DFT results

Crystal & Symmetry & System & Functional & Remark & Isotropic ⁶⁹Ga hyperfine coupling a [MHz] & Axial ⁶⁹Ga hyperfine coupling b (A∥ = a + 2b) [MHz] \\
\hline
alpha-GaN & - & Ga-site K, charge +1, spin 3/2, about Cs symmetry, nucleus: Ga with 4 N at 1.93 to 1.95 Å, 1.95 Å from the atom with the most spin, mean of 2 alike & PBEsol on HSE06 geometries & a state with opposed spins is lower; the ground state is unsure; the isotropic part lacks core polarization & -23.0 & 0.69 \\
β-Ga2O3 & C2/m & Ti on Ga's site next to Zn on Ga's site, charge +1, spin 1/2, on the Ga site with 4 O at a mean 1.84 Å and the Ga site with 6 O at a mean 2.00 Å, about C1 symmetry, nucleus: Ga with 6 O at 1.93 to 2.07 Å, 2.04 Å from the atom with the most spin & r2SCAN on HSE06 geometries & the isotropic part lacks core polarization; in a test radical the isotropic part was over 25% off the all-electron value & -48.5 & -0.39 \\